First-principles data

Compound & Space group & Case & Theory & Theoretical E_g^dir [eV] \\
\hline
ordered AlSe0.5S0.5 & R3m, #160 & nanosheet, 1 layer & GGA-PBEsol & 2.635 \\